Computed values

bixbyite In$_{2}$O$_{3}$, indium vacancy neighboring zinc replacing indium, 6-fold O-coordinated In site (mean distance 2.18 Å) and 6-fold O-coordinated In site (mean distance 2.19 Å), total magnetic moment 2 μB for q = 0 and 1 μB for q = -1 by DD-r2SCAN (remark: such values missed their lab check) → relaxation energy (charge 0, from the geometry of charge -1) 1.49 eV, Huang Rhys factor (charge 0, from the geometry of charge -1) 54, effective phonon energy (charge 0, along the 0/-1 configuration coordinate) 25 meV, effective phonon energy (charge -1, along the 0/-1 configuration coordinate) 30 meV